We ran PET-OMat-S (machine-learned potential) on a neutral Al-on-P antisite in Al2PAs (space group P-4m2) (32-atom cell, from the pure elements) and found that its defect formation energy is 3.86 eV.
We ran PBEsol on a neutral Sb-on-Te antisite defect (Sb_Te) (next to 3 Ge and 3 Sb) in a sheet of GeSb₂Te₄ (28-atom cell, from the pure elements) (remark: doubtful: it includes the strain energy of another functional's geometry) and found that its defect formation energy is 0.52 eV.
We ran LAK on a neutral missing W atom (V_W) in Mo₂WC₃ (space group P6̄m2) (24-atom cell, from the pure elements) (remark: doubtful: it includes the strain energy of another functional's geometry) and found that its defect formation energy is 5.68 eV.
We ran MACE-MPA-0 (machine-learned potential) on neutral O at an interstitial site (Oᵢ) in NiAs-type CuSn (32-atom cell, Cu-rich) and found that its defect formation energy is -0.92 eV.
When a neutral missing Ga atom (V_Ga) in Al₃GaO₆ (space group R3) (40-atom cell, from the pure elements) is calculated with revPBE (remark: doubtful: it includes the strain energy of another functional's geometry), the defect formation energy is 8.25 eV.
When a neutral In vacancy (6-fold site) in Ni2In3 (space group P-3m1) (30-atom cell, Ni-rich) is calculated with PBEsol (remark: doubtful), the defect formation energy is 1.68 eV.
We ran SevenNet-0 (machine-learned potential) on a neutral missing Ti atom (V_Ti) (site 1 of 3) in Ti₃SrBa₂O₉ (space group P4mm) (30-atom cell, from the pure elements) and found that its defect formation energy is 14.01 eV.
When a neutral Zr-on-Hf antisite in HfZr3 (space group P-6m2) (36-atom cell, Zr-rich) is calculated with PBEsol, the defect formation energy is 0.00 eV.
When a neutral Cu vacancy (V_Cu) in Cu (27-atom cell, from the pure elements) is calculated with GFN1-xTB (tight binding), the defect formation energy is 0.17 eV. Experiment gives Cu (fcc, Fm-3m) a vacancy formation energy of 1.31 eV (positron annihilation).
We ran LDA on a neutral Ti-on-Sn antisite defect (Ti_Sn) (next to 6 S) in SnTiS₃Se (space group P3m1) (36-atom cell, from the pure elements) (remark: doubtful: it includes the strain energy of another functional's geometry) and found that its defect formation energy is -2.34 eV.
We ran PET-OMat-S (machine-learned potential) on a neutral La-on-Fe antisite defect (La_Fe) in FeLaSi (space group P4/nmm) (24-atom cell, from the pure elements) and found that its defect formation energy is 3.59 eV.
We ran r2SCAN on a neutral missing Ge atom (V_Ge) (next to 4 Si) in Ge₂Si (space group Pmn2₁) (24-atom cell, Ge-rich) (remark: doubtful) and found that its defect formation energy is 3.00 eV.
When a neutral missing Sn atom (V_Sn) (site 1 of 5) in Sn₅SiGe₆ (space group P3m1) (36-atom cell, from the pure elements) is calculated with SevenNet-l3i5 (machine-learned potential), the defect formation energy is 1.57 eV.
We ran PBEsol+D3(BJ) on a neutral Si-on-Sn antisite (next to 3 Ge and 1 Si) in Sn2GeSi (space group P3m1) (32-atom cell, from the pure elements) (remark: doubtful: it includes the strain energy of another functional's geometry) and found that its defect formation energy is 0.28 eV.
When a neutral Ba interstitial in BaSrNb2O6 (space group Fm-3m) (30-atom cell, from the pure elements) is calculated with MACE-MPA-0 (machine-learned potential), the defect formation energy is 8.31 eV.
We ran PBEsol on a neutral C interstitial (Cᵢ) in Ti₆CN₅ (space group P1̄) (24-atom cell, from the pure elements) and found that its defect formation energy is 6.11 eV.
When a neutral missing Al atom (V_Al) (site 1 of 5) in Al₈TaTi₃ (space group Cm) (24-atom cell, from the pure elements) is calculated with PBEsol, the defect formation energy is 1.91 eV.
We ran LAK on a neutral missing Pd atom (V_Pd) in Heusler Pd₂LiGe (space group Fm3̄m) (32-atom cell, from the pure elements) (remark: doubtful: it includes the strain energy of another functional's geometry) and found that its defect formation energy is 0.48 eV.
We ran vdW-DF-cx on a neutral As-on-In antisite defect (As_In) (site 1 of 4) in In₈PAs₇ (space group R3) (32-atom cell, from the pure elements) (remark: doubtful: it includes the strain energy of another functional's geometry) and found that its defect formation energy is 0.99 eV.
We ran vdW-DF on a neutral missing Bi atom (V_Bi) (3-fold site) in BiCl (space group C2/m) (24-atom cell, Cl-rich) (remark: doubtful: it includes the strain energy of another functional's geometry) and found that its defect formation energy is -0.45 eV.
When a neutral missing S atom (V_S) (next to 2 Hf and 1 Ti) in a sheet of TiZrHf₂S₈ (36-atom cell, from the pure elements) is calculated with PBE (remark: doubtful: it includes the strain energy of another functional's geometry), the defect formation energy is 2.67 eV.
We ran MACE-MPA-0 (machine-learned potential) on neutral H at an interstitial site (Hᵢ) in M'-TaYO₄ (space group P2/c) (24-atom cell, from the pure elements) and found that its defect formation energy is 0.46 eV.
We ran PET-OMat-S (machine-learned potential) on a neutral Ca interstitial (Caᵢ) in 6R-CaGe₂ (24-atom cell, Ca-rich) and found that its defect formation energy is 1.73 eV.
We ran PBE on a neutral Se-on-S antisite defect (Se_S) (site 1 of 3) in Cd₄S₃Se (space group P3m1) (32-atom cell, from the pure elements) (remark: doubtful: it includes the strain energy of another functional's geometry) and found that its defect formation energy is 0.18 eV.
We ran MACE-MPA-0 (machine-learned potential) on a neutral Al-on-Ga antisite defect (Al_Ga) (site 1 of 3) in AlGa₃O₆ (space group Cm) (30-atom cell, from the pure elements) and found that its defect formation energy is -2.93 eV.
When a neutral missing S atom (V_S) in a sheet of NbS₂ (36-atom cell, S-rich) is calculated with PET-OMAD-S (machine-learned potential), the defect formation energy is 1.80 eV.
We ran SCAN on neutral H at an interstitial site (Hᵢ) in A15 PbNb₃ (space group Pm3̄n) (32-atom cell, Pb-rich) (remark: doubtful: it includes the strain energy of another functional's geometry) and found that its defect formation energy is -0.23 eV.
When a neutral Ti vacancy in ZrTiN2 (space group P4/mmm) (32-atom cell, from the pure elements) is calculated with PBE (remark: doubtful: it includes the strain energy of another functional's geometry), the defect formation energy is 2.58 eV.
We ran PBEsol on neutral Cu at an interstitial site (Cuᵢ) in NbFeBa₂O₆ (space group P4/mmm) (30-atom cell, from the pure elements) (remark: not the ground state) and found that its defect formation energy is 4.04 eV.
We ran RPBE on a neutral missing O atom (V_O) (next to 2 Hf and 1 Zr) in ZrHfO₄ (space group Cmmm) (24-atom cell, from the pure elements) (remark: doubtful: it includes the strain energy of another functional's geometry) and found that its defect formation energy is 6.45 eV.
We ran LDA on a neutral As interstitial (Asᵢ) in GaInAsSb (space group Pmm2) (32-atom cell, from the pure elements) (remark: doubtful: it includes the strain energy of another functional's geometry) and found that its defect formation energy is 1.88 eV.
We ran r2SCAN on a neutral missing S atom (V_S) (site 1 of 3) in a sheet of W₄SeS₇ (36-atom cell, from the pure elements) and found that its defect formation energy is 3.12 eV.